r²SCAN run on NaIO3 in Pnma, #62 finished: I quadrupolar coupling magnitude = 898 MHz, highest nuclear quadrupole resonance frequency of iodine = 269 MHz
r²SCAN+rVV10 run on BaVP in P4/nmm finished: V quadrupolar coupling magnitude = 0.583 MHz, highest nuclear quadrupole resonance frequency of vanadium = 0.125 MHz, phosphorus electric field gradient (Vzz) = 0.01 ×10²¹ V/m²
r²SCAN+rVV10 run on C14H17N5OS2Zn in P-1, #2 finished: O quadrupolar coupling magnitude = 11.8 MHz, highest nuclear quadrupole resonance frequency of oxygen = 3.20 MHz
r²SCAN run on RbInH2 (rubidium indium hydride) in Pnma, #62 finished: In quadrupolar coupling magnitude = 137 MHz, highest nuclear quadrupole resonance frequency of indium = 22.8 MHz
r²SCAN+U run on Sr2ScWO6 in R-3 finished: Sc quadrupolar coupling magnitude = 3.08 MHz, highest nuclear quadrupole resonance frequency of scandium = 0.659 MHz, tungsten electric field gradient (Vzz) = -26.1 ×10²¹ V/m², EFG asymmetry parameter η at the W site = 0.01, oxygen electric field gradient (Vzz) = 1.83 ×10²¹ V/m², EFG asymmetry parameter η at the O site = 0.55
r²SCAN run on Sc-Ru-Pd-Sn compound Sc4Ru2PdSn in R-3m, #166 finished: Pd quadrupolar coupling magnitude = 25.6 MHz, highest nuclear quadrupole resonance frequency of palladium = 7.69 MHz, tin electric field gradient (Vzz) = 0.12 ×10²¹ V/m², EFG asymmetry parameter η at the Sn site = 0.00
r²SCAN run on Ti-Nb-Mo compound Ti3NbMo in C2/m, #12 finished: Mo quadrupolar coupling magnitude = 2.20 MHz, highest nuclear quadrupole resonance frequency of molybdenum = 0.628 MHz
r²SCAN+rVV10 run on C6H16In2N2Se5 in C2/c, #15 finished: In quadrupolar coupling magnitude = 77.8 MHz, highest nuclear quadrupole resonance frequency of indium = 12.7 MHz
r²SCAN+U run on CsNa2MoF6 (cesium sodium molybdenum fluoride) in P2_1/c, #14 finished: Na quadrupolar coupling magnitude = 2.41 MHz, highest nuclear quadrupole resonance frequency of sodium = 1.36 MHz, molybdenum electric field gradient (Vzz) = 3.30 ×10²¹ V/m², EFG asymmetry parameter η at the Mo site = 0.81, Mo quadrupolar coupling magnitude = 1.75 MHz, highest nuclear quadrupole resonance frequency of molybdenum = 0.478 MHz
r²SCAN run on LaCu3Se3 in R-3 finished: Cu quadrupolar coupling magnitude = 5.16 MHz, highest nuclear quadrupole resonance frequency of copper = 2.87 MHz, selenium electric field gradient (Vzz) = 2.47 ×10²¹ V/m², EFG asymmetry parameter η at the Se site = 0.70
r²SCAN run on Sc2TiSnN (scandium titanium tin nitride) in P4/mmm, #123 finished: N quadrupolar coupling magnitude = 1.02 MHz, highest nuclear quadrupole resonance frequency of nitrogen = 0.765 MHz
r²SCAN run on Sr-Pd-Al compound SrPd2Al8 in C2/m, #12 finished: Pd quadrupolar coupling magnitude = 49.4 MHz, highest nuclear quadrupole resonance frequency of palladium = 13.6 MHz
r²SCAN+U run on Ba2La3Cr3Ti2O15 in Cmmm, #65 finished: Ti quadrupolar coupling magnitude = 4.84 MHz, highest nuclear quadrupole resonance frequency of titanium = 0.952 MHz
r²SCAN+rVV10 run on RbNbSe3 (rubidium niobium selenide) in Cmc2_1, #36 finished: Nb quadrupolar coupling magnitude = 53.7 MHz, highest nuclear quadrupole resonance frequency of niobium = 8.92 MHz
r²SCAN run on La-Cu-In-Sn compound La2Cu3InSn4 in P-4m2, #115 finished: In quadrupolar coupling magnitude = 123 MHz, highest nuclear quadrupole resonance frequency of indium = 20.6 MHz
r²SCAN+rVV10 run on CsBa2YCl8 (cesium barium yttrium chloride) in P2/m, #10 finished: Ba quadrupolar coupling magnitude = 43.5 MHz, highest nuclear quadrupole resonance frequency of barium = 23.0 MHz, yttrium electric field gradient (Vzz) = 6.96 ×10²¹ V/m², EFG asymmetry parameter η at the Y site = 0.46
r²SCAN+rVV10 run on RbCaYBr6 (rubidium calcium yttrium bromide) in P-31c, #163 finished: Br quadrupolar coupling magnitude = 53.6 MHz, highest nuclear quadrupole resonance frequency of bromine = 30.1 MHz
r²SCAN run on Pr-Pd-Ga compound PrPd2Ga in Pnma, #62 finished: Ga quadrupolar coupling magnitude = 23.0 MHz, highest nuclear quadrupole resonance frequency of gallium = 11.5 MHz
r²SCAN+U run on CoTaNbO6 (cobalt tantalum niobium oxide) in P4_2nm, #102 finished: Ta quadrupolar coupling magnitude = 588 MHz, highest nuclear quadrupole resonance frequency of tantalum = 115 MHz, niobium electric field gradient (Vzz) = 2.76 ×10²¹ V/m², EFG asymmetry parameter η at the Nb site = 0.36, Nb quadrupolar coupling magnitude = 21.3 MHz, highest nuclear quadrupole resonance frequency of niobium = 3.52 MHz
r²SCAN run on SrCaCuSi3 (strontium calcium copper silicide) in Fmmm, #69 finished: Ca quadrupolar coupling magnitude = 0.233 MHz, highest nuclear quadrupole resonance frequency of calcium = 0.050 MHz, copper electric field gradient (Vzz) = 5.72 ×10²¹ V/m², EFG asymmetry parameter η at the Cu site = 0.05, Cu quadrupolar coupling magnitude = 30.4 MHz, highest nuclear quadrupole resonance frequency of copper = 15.2 MHz
r²SCAN run on Sc-Ti-Cu compound ScTiCu in P4/nmm, #129 finished: Ti quadrupolar coupling magnitude = 14.9 MHz, highest nuclear quadrupole resonance frequency of titanium = 3.19 MHz, copper electric field gradient (Vzz) = -3.16 ×10²¹ V/m², EFG asymmetry parameter η at the Cu site = 0.00, Cu quadrupolar coupling magnitude = 16.8 MHz, highest nuclear quadrupole resonance frequency of copper = 8.40 MHz
r²SCAN run on Y-Cu-Ga-Al compound Y3CuGa2Al3 in P-62m, #189 finished: Al quadrupolar coupling magnitude = 2.82 MHz, highest nuclear quadrupole resonance frequency of aluminum = 0.793 MHz
r²SCAN run on Ta2MnPd8 in C2/m finished: Mn quadrupolar coupling magnitude = 15.6 MHz, highest nuclear quadrupole resonance frequency of manganese = 4.53 MHz
r²SCAN run on V-W-Cr compound VW3Cr2 in P4/mmm, #123 finished: Cr quadrupolar coupling magnitude = 2.31 MHz, highest nuclear quadrupole resonance frequency of chromium = 1.16 MHz